DFT results

Calculations on the initial uptake of trichloro(cyclopentadienyl)hafnium with no inhibitor on bare Cu(111) vs. hydroxylated m-ZrO2(-111), σ(μ-OH) = 4.5 nm⁻² (precursor partial pressure 10 Pa) with transition-state theory on optB88-vdW//r2SCAN+rVV10 (no better than guessing on published processes) (remark: r2SCAN+rVV10 missed its lab check on sticking probabilities; first steps on ideal surfaces, not a film's selectivity; the limits are for a further step that takes 1 s or no time; this approach missed its lab check on selectivity; uptake on ZrO2 may be too high) yield a lower limit of log10 of the uptake rate on Cu(111) over that on ZrO2 (150 °C) of -8.9, a lower limit of log10 of the uptake rate on Cu(111) over that on ZrO2 (250 °C) of -10.6, a lower limit of log10 of the uptake rate on Cu(111) over that on ZrO2 (350 °C) of -11.7, a upper limit of log10 of the uptake rate on Cu(111) over that on ZrO2 (150 °C) of 0.0, a upper limit of log10 of the uptake rate on Cu(111) over that on ZrO2 (250 °C) of -0.3 and a upper limit of log10 of the uptake rate on Cu(111) over that on ZrO2 (350 °C) of -0.8.